* gas-phase EI fragmentation pathway SiFClI + e⁻ → SiClI + F⁺ + 2e⁻: PBE0-D3(BJ)//ωB97X-D3(BJ) (remark: not checked against measurements) thermochemical threshold energy at 0 K 22.10 eV
* bare α-quartz SiO2(0001), closed by siloxane bridges, band of the antisymmetric Si-O stretch of O bonded to Hf and two Si (the higher in wavenumber of 2 such; one mode per cell) at the reacting site after the step HfCl4 → HfCl3* + Cl*, in-plane cell area of 1.4 nm²: PBEsol (remark: the product may have lower forms) mean length of the stretching bonds 1.640 Å
* CHCH(CH)O(ads) → CHCH(C)O(ads) + H(ads) on the Ir(211) surface: harmonic transition-state theory on optB88-vdW//rev-vdW-DF2 (remark: the same calculation in rev-vdW-DF2 missed its lab check on barriers) log10 of the forward rate constant in s⁻¹ (200 °C) 5.9, log10 of the forward rate constant in s⁻¹ (300 °C) 7.2, log10 of the forward rate constant in s⁻¹ (400 °C) 8.1, log10 of the backward rate constant in s⁻¹ (300 °C, per site at unit coverages) 6.3
* gas-phase reaction [B(tBu)3]2 → 2 B(tBu)3: r²SCAN-D4//PBE0-D3(BJ) (remark: not checked against measurements; the dimer is a loose pair) dissociation enthalpy at 298 K 15.6 kJ/mol
* the aqueous cleavage of the Si-O bond of Si(CH3)2F-OSiH3 (a cluster model of a low-k organosilicate) by HF with H3O⁺, 3 further explicit waters, etchant at 1 mol/L, its parts already together, direct path with no adduct: r²SCAN-D4/SMD//B3LYP-D4 (remark: this method missed its lab check) Gibbs energy of the reactant complex relative to the separated reactants (25 °C) 28.8 kJ/mol, Gibbs energy of the transition state relative to the separated reactants (Si-F forms, Si-O breaks and 3 H transfers, 25 °C) 87.3 kJ/mol, Gibbs energy of the product complex relative to the separated reactants (25 °C) 22.3 kJ/mol
* Al$_{0.75}$Sc$_{0.25}$N (wurtzite), La content 8.33% of cation sites, zero pressure, single Al$_{32}$Sc$_{12}$La$_4$N$_{48}$ SQS realization, uniform (no nucleation or domain walls) switching through the layered hexagonal structure: HSE06 on r²SCAN+rVV10 geometries (remark: not checked against measurements) switching barrier 177.1 meV per formula unit
* gaseous Al(OMe)2, name: dimethoxoaluminium: binary-encounter-Bethe (BEB) theory on Hartree-Fock orbitals with an ωB97M-V threshold (remark: not checked against measurements) peak total electron-impact ionization cross section 11.3 Å², electron energy at the peak of the ionization cross section 78 eV
* Al in Fm$\bar{3}$m, Ar solute substituting for Al at the edge dislocation with Burgers vector 1/2⟨110⟩, slip vector 1/2⟨110⟩ on (111), line sense along ⟨112⟩, one defect per 9.8 Å of dislocation length: PBEsol distance from Ar to its nearest atom (at the core) 2.89 Å, Löwdin charge of Ar (at the core) 0.27 e, distance of its best site from the core's centre 1.6 Å, excess Voronoi volume of its best site in the clean core 7.5 %
* gas-phase dissociative ionization e⁻ + Ti(MeCp)Cl3 → TiCl3 + MeCp⁺ + 2 e⁻: B2GP-PLYP-D3(BJ)//ωB97X-D3(BJ) (remark: not checked against measurements; a ground state's spin is unsure) thermochemical threshold energy at 0 K 11.45 eV
* near-interface Ga dangling bond backed by three N, SiO$_2$ on GaN(1$\bar{1}$00), 0.7 Å into the GaN from interface 1, total charge 0, reaction: Ga• + H2 → Ga-H + H: LC-ωPBE (remark: one path at one site in one model; the end was held apart, and is no minimum; a doubtful saddle; no saddle lies above both ends; not checked against measurements) reverse barrier 0.00 eV
* aqueous conversion of [Cu(C2H3N3)(H2O)5]²⁺ (octahedral, doublet, ligand bound by 1 ring N, protonated at ring N) to [Cu(C2H3N3)(H2O)4]²⁺ (square pyramidal, doublet, ligand bound by 1 ring N, protonated at ring N), balanced by liquid water; ligand, in any protonation state: 1,2,3-triazole: LC-ωPBE-D3(BJ)/SMD//B3LYP-D4 with no outer waters (remark: not checked against measurements) standard Gibbs energy change at 25 °C 2.9 kJ/mol
* AlMe3 adsorbed on fluorinated anatase TiO2(001), with 4.7 terminal F per nm², 0.78 intact molecules per nm²: RPBE-D3//r²SCAN+rVV10 (remark: not checked against measurements; the real surface's reconstruction is left out; counts from the monomer, though the vapour can be largely dimers; at best metastable, as a reacted form is lower in r2SCAN+rVV10) adsorption energy (negative if bound) -1.07 eV
* diamond cubic Si in Fd$\bar{3}$m, Fe–H defect pair (Fe$_{\mathrm{i}}$–H$_{\mathrm{i}}$), Cs geometry, charge q = +1: RPBE at r²SCAN's lattice mean distance from H to 2 Si neighbours (for the defect's H, 64-site cell, one k-point) 1.675 Å
* homogeneous gas-phase protolytic reaction between MoOCl$_3$ and HI producing MoOCl$_2$I and HCl: transition-state theory with Eckart tunneling on CCSD(T)//ωB97X-D3(BJ) (remark: the same calculation in ωB97M-V missed its lab check on rates; its basis overbinds saddles with such heavy atoms, so the barrier is probably too low) log10 of the rate constant in cm³ molecule⁻¹ s⁻¹ (100 °C, high-pressure limit) -12.6, log10 of the rate constant in cm³ molecule⁻¹ s⁻¹ (200 °C, high-pressure limit) -12.8, log10 of the rate constant in cm³ molecule⁻¹ s⁻¹ (300 °C, high-pressure limit) -12.9, log10 of the rate constant in cm³ molecule⁻¹ s⁻¹ (400 °C, high-pressure limit) -12.9
* the reaction Ni(tmeda)Cl2* → Ni(CH3N(CH2)CH2CH2N(CH3)CH3)Cl2* + H* on Al/Ni-terminated NiAl(110) precovered with 6.1 Cl per nm², 1.64 nm² cell, tmeda: tetramethylethylenediamine: RPBE//rev-vdW-DF2 (remark: the search may have missed a lower arrangement of the layer; the barrier may be too low, as DFT didn't follow the whole path; any barrier to entering the layer is left out; may be bound too weakly, as this method favours another spin) energy of the transition state relative to the gas-phase reactant 1.52 eV
* electron-induced dipolar dissociation of gaseous AsOCl$_2$ into Cl⁻ and AsOCl⁺: B2GP-PLYP-D3(BJ)//ωB97X-D3(BJ) (remark: not checked against measurements) thermochemical threshold energy at 0 K 8.40 eV